Simulation summary

Calculations on *BH2 → *BH + *H over Rh(100) with harmonic transition-state theory on optB88-vdW//rev-vdW-DF2 (remark: the same calculation in rev-vdW-DF2 missed its lab check on barriers) yield a log10 of the forward rate constant in s⁻¹ at 200 °C of 12.3, a log10 of the forward rate constant in s⁻¹ at 300 °C of 12.6, a log10 of the forward rate constant in s⁻¹ at 400 °C of 12.7 and a log10 of the backward rate constant in site⁻¹ s⁻¹ at 300 °C and unit coverages of 10.2.
Calculations on the reaction Ru(C6H6)(chd)* → Ru(chd)* + C6H6* on Al-terminated RuAl(100) precovered with 1.9 CH3CH(CH2)CH3 per nm² (1.61 nm² cell, chd: 1,3-cyclohexadiene) with harmonic transition-state theory on rev-vdW-DF2 (remark: this method missed its lab check on clean surfaces' barriers; only an estimate, as no saddle converged; may be too fast, as any rise to the separated fragments isn't counted) yield a log10 of the forward rate constant in s⁻¹ at 200 °C of -0.4, a log10 of the forward rate constant in s⁻¹ at 300 °C of 2.1, a log10 of the forward rate constant in s⁻¹ at 400 °C of 3.8 and a log10(sr) at 300 °C, with sr the reactive sticking coefficient without blocking by the layer of -9.2.
With harmonic transition-state theory on r2SCAN+rVV10//rev-vdW-DF2, we obtain for the reaction Ni(tmeda)Cl2* → Ni(tmeda)Cl* + Cl* on Al/Ni-terminated NiAl(110) precovered with 21.9 Ni per nm² (1.64 nm² cell, tmeda: tetramethylethylenediamine) (remark: the same calculation in rev-vdW-DF2 missed its lab check on clean surfaces' barriers; may include the slab's own magnetism; the program warned about an electronic state; an adsorbed state may be short-lived; may be too fast, as any rise to the separated fragments isn't counted; may be bound too weakly, as this method favours another spin; further bonds break past the saddle) a log10 of the forward rate constant in s⁻¹ at 200 °C of 12.4, a log10 of the forward rate constant in s⁻¹ at 300 °C of 12.4 and a log10 of the forward rate constant in s⁻¹ at 400 °C of 12.5.
With harmonic transition-state theory on RPBE//rev-vdW-DF2, we obtain for the surface reaction Al(CH3)2BrCl* + ZrBr3* → Zr(CH3)Br3* + Al(CH3)BrCl* on Al-terminated D0_23-ZrAl3(110) (remark: further bonds break past the saddle) a lg(kf/s⁻¹) at 200 °C, site-normalised, unit coverages of -7.0, a lg(kf/s⁻¹) at 300 °C, site-normalised, unit coverages of -3.6, a lg(kf/s⁻¹) at 400 °C, site-normalised, unit coverages of -1.3 and a log10 of the backward rate constant in site⁻¹ s⁻¹ at 300 °C and unit coverages of -7.1.
With harmonic transition-state theory on r2SCAN+rVV10//rev-vdW-DF2, we obtain for the reaction C2H2* → CHC* + H* on Si-terminated ZrSi2(021) (axes c < a < b) (remark: the same calculation in rev-vdW-DF2 missed its lab check on barriers) a log10 of the forward rate constant in s⁻¹ at 200 °C of 4.0, a log10 of the forward rate constant in s⁻¹ at 300 °C of 5.6, a log10 of the forward rate constant in s⁻¹ at 400 °C of 6.7, a log10 of the backward rate constant in site⁻¹ s⁻¹ at 300 °C and unit coverages of 6.2 and a log10 γ at 300 °C, γ = reaction probability per gas-surface collision of 0.0.
With harmonic transition-state theory on optB88-vdW//rev-vdW-DF2, we obtain for the reaction MoCl5* + H* → MoCl4* + HCl* on Mo(321) precovered with 10.8 H per nm² (1.11 nm² cell) (remark: the same calculation in rev-vdW-DF2 missed its lab check on clean surfaces' barriers; it may split as it lands; the barrier may be far too high, as the path may not begin at the reactant's lowest pose; the layer rearranges into a higher form than its reference, and a lower one may exist; the path's real top is probably higher; only an estimate, as no saddle converged; may be too fast, as any rise to the separated fragments isn't counted) a lg(kf/s⁻¹) at 200 °C, site-normalised, unit coverages of -5.3, a lg(kf/s⁻¹) at 300 °C, site-normalised, unit coverages of -1.5 and a lg(kf/s⁻¹) at 400 °C, site-normalised, unit coverages of 1.2.
Calculations on the reaction AlH2(iPr-amd)* → AlH2* + iPr-amd* on Al/Cu-terminated θ-CuAl2(101) (iPr-amd: N,N'-diisopropylacetamidinate) with harmonic transition-state theory on r2SCAN+rVV10//rev-vdW-DF2 (remark: the same calculation in rev-vdW-DF2 missed its lab check on barriers) yield a log10 of the forward rate constant in s⁻¹ at 200 °C of -0.4, a log10 of the forward rate constant in s⁻¹ at 300 °C of 1.8, a log10 of the forward rate constant in s⁻¹ at 400 °C of 3.4, a log10 of the backward rate constant in site⁻¹ s⁻¹ at 300 °C and unit coverages of 4.4 and a log10 γ at 300 °C, γ = reaction probability per gas-surface collision of -1.8.
With harmonic transition-state theory on r2SCAN+rVV10//rev-vdW-DF2, we obtain for the reaction Ru(cymene)(chd)* → Ru(chd)* + cymene* on Ru(10-15) precovered with 5.9 NH per nm² (1.69 nm² cell, chd: 1,3-cyclohexadiene, cymene: p-cymene) (remark: the same calculation in rev-vdW-DF2 missed its lab check on clean surfaces' barriers; the layer rearranges into a higher form than its reference, and a lower one may exist; an adsorbate's ring lies on the surface, and has nearly left its metal; an adsorbed state may be short-lived; the barrier may be far too high, as the path may not begin at the reactant's lowest pose; the search may have missed a lower arrangement of the layer; may be too fast, as any rise to the separated fragments isn't counted) a log10 of the forward rate constant in s⁻¹ at 200 °C of -0.2, a log10 of the forward rate constant in s⁻¹ at 300 °C of 2.1 and a log10 of the forward rate constant in s⁻¹ at 400 °C of 3.8.
With harmonic transition-state theory on r2SCAN+rVV10//rev-vdW-DF2, we obtain for the dissociation of adsorbed IrCl(CO)3 to adsorbed IrCl(CO)2 and CO on the Ir(111) surface with CH3 preadsorbed at a coverage of 5.8 nm⁻² (periodic surface cell of 1.03 square nanometres) (remark: the same calculation in rev-vdW-DF2 missed its lab check on clean surfaces' barriers; an adsorbed state may be short-lived; the saddle has no imaginary mode on a rigid slab; the layer rearranges into a higher form than its reference, and a lower one may exist; may be too fast, as any rise to the separated fragments isn't counted) a log10 of the forward rate constant in s⁻¹ at 200 °C of 9.7, a log10 of the forward rate constant in s⁻¹ at 300 °C of 10.3 and a log10 of the forward rate constant in s⁻¹ at 400 °C of 10.7.
With harmonic transition-state theory on RPBE//rev-vdW-DF2, we obtain for the reaction Si2H6* → SiH3SiH2* + H* on Ni/Si-terminated NiSi(111) precovered with 6.9 Cl per nm² (1.16 nm² cell) (remark: the surface itself rearranges; the reactant is unbound in this method, so this means little) a log10 of the forward rate constant in s⁻¹ at 200 °C of 9.5, a log10 of the forward rate constant in s⁻¹ at 300 °C of 9.9 and a log10 of the forward rate constant in s⁻¹ at 400 °C of 10.2.
Calculations on the reaction MoO2I2* → MoO2I* + I* on Mo/Si-terminated tetragonal MoSi2(110) with harmonic transition-state theory on rev-vdW-DF2 (remark: this method missed its lab check on barriers; it probably has a faster way to split) yield a log10 of the forward rate constant in s⁻¹ at 200 °C of 10.1, a log10 of the forward rate constant in s⁻¹ at 300 °C of 10.5, a log10 of the forward rate constant in s⁻¹ at 400 °C of 10.8, a log10 of the backward rate constant in site⁻¹ s⁻¹ at 300 °C and unit coverages of 11.3 and a log10 γ at 300 °C, γ = reaction probability per gas-surface collision of 0.0.
With harmonic transition-state theory on r2SCAN+rVV10//rev-vdW-DF2, we obtain for the formation of Pt(CH3C(O)CHC(CH2)O)(acac)* and H* from Pt(acac)2* on Pt(111) (acac: acetylacetonate) (remark: the same calculation in rev-vdW-DF2 missed its lab check on barriers) a log10 of the forward rate constant in s⁻¹ at 200 °C of 7.0, a log10 of the forward rate constant in s⁻¹ at 300 °C of 7.9, a log10 of the forward rate constant in s⁻¹ at 400 °C of 8.5, a log10 of the backward rate constant in site⁻¹ s⁻¹ at 300 °C and unit coverages of 3.1 and a log10 γ at 300 °C, γ = reaction probability per gas-surface collision of 0.0.
With harmonic transition-state theory on optB88-vdW//rev-vdW-DF2, we obtain for splitting of chemisorbed SiBrCl2 into adsorbed SiBrCl and a chlorine adatom on Si-terminated Mo5Si3(110) (remark: the same calculation in rev-vdW-DF2 missed its lab check on barriers) a log10 of the forward rate constant in s⁻¹ at 200 °C of 9.5, a log10 of the forward rate constant in s⁻¹ at 300 °C of 10.1, a log10 of the forward rate constant in s⁻¹ at 400 °C of 10.5 and a log10 of the backward rate constant in site⁻¹ s⁻¹ at 300 °C and unit coverages of 2.4.
With harmonic transition-state theory on optB88-vdW//rev-vdW-DF2, we obtain for the reaction ScCp2Cl* → Sc(cyclo[CCHCHCHCH])CpCl* + H* on Al/Sc-terminated Al3Sc(111) precovered with 2.5 (Cp) per nm² (2.03 nm² cell) (remark: the same calculation in rev-vdW-DF2 missed its lab check on clean surfaces' barriers; an adsorbed state may be short-lived; the surface itself rearranges; may be too fast, as any rise to the separated fragments isn't counted) a log10 of the forward rate constant in s⁻¹ at 200 °C of 0.6, a log10 of the forward rate constant in s⁻¹ at 300 °C of 2.6 and a log10 of the forward rate constant in s⁻¹ at 400 °C of 3.9.
With harmonic transition-state theory on RPBE//rev-vdW-DF2, we obtain for the reaction Ti(N(CH3)2)2Cl2* + SiCl3* → Ti(N(CH3)2)2Cl* + SiCl4* on Si-terminated C49-TiSi2(021) (axes a < c < b) (remark: further bonds break past the saddle) a lg(kf/s⁻¹) at 200 °C, site-normalised, unit coverages of 0.6, a lg(kf/s⁻¹) at 300 °C, site-normalised, unit coverages of 2.9, a lg(kf/s⁻¹) at 400 °C, site-normalised, unit coverages of 4.4 and a log10 of the backward rate constant in site⁻¹ s⁻¹ at 300 °C and unit coverages of 5.2.
Calculations on the reaction SiH3N(CH3)2* → SiH2N(CH3)2* + H* on Si-terminated IrSi(011) (axes b < a < c) precovered with 3.8 N(CH3)2 per nm² (periodic surface cell of 1.57 square nanometres) with harmonic transition-state theory on r2SCAN+rVV10//rev-vdW-DF2 (remark: the same calculation in rev-vdW-DF2 missed its lab check on clean surfaces' barriers; the layer rearranges into a higher form than its reference, and a lower one may exist; it may split as it lands; may be too fast, as any rise to the separated fragments isn't counted) yield a log10 of the forward rate constant in s⁻¹ at 200 °C of 9.3, a log10 of the forward rate constant in s⁻¹ at 300 °C of 9.9 and a log10 of the forward rate constant in s⁻¹ at 400 °C of 10.3.
Calculations on the reaction Al(CH3CH(CH2)CH3)2I* → Al(CH3CH(CH2)CH3)I* + CH3CH(CH2)CH3* on Al/Cu-terminated η2-CuAl(001) (axes b < c < a) with harmonic transition-state theory on optB88-vdW//rev-vdW-DF2 (remark: the same calculation in rev-vdW-DF2 missed its lab check on barriers; no saddle was found on the path) yield a log10 of the forward rate constant in s⁻¹ at 200 °C of 12.6, a log10 of the forward rate constant in s⁻¹ at 300 °C of 12.8, a log10 of the forward rate constant in s⁻¹ at 400 °C of 12.9, a log10 of the backward rate constant in site⁻¹ s⁻¹ at 300 °C and unit coverages of 9.9 and a log10 γ at 300 °C, γ = reaction probability per gas-surface collision of 0.0.
Calculations on the reaction Ti(C2H5)CpCl2* → TiCpCl2* + C2H5* on Al-terminated Al3Ti(110) with harmonic transition-state theory on optB88-vdW//rev-vdW-DF2 (remark: the same calculation in rev-vdW-DF2 missed its lab check on barriers; a bond is so stretched that an adsorbate may be little more than its pieces; no saddle was found on the path) yield a log10 of the forward rate constant in s⁻¹ at 200 °C of 9.7, a log10 of the forward rate constant in s⁻¹ at 300 °C of 10.5 and a log10 of the forward rate constant in s⁻¹ at 400 °C of 11.1.